First-principles data

monoclinic HfO2 (P2_1/c), S_O-Ta_Hf associate by r2SCAN (remark: some electrons of S_O–Ta_Hf(-2) may be the host's own; a level of S_O–Ta_Hf may be missing) → binding energy (positive if they attract) (S_O(-1) + Ta_Hf(-1) → S_O–Ta_Hf(-2)) 0.58 eV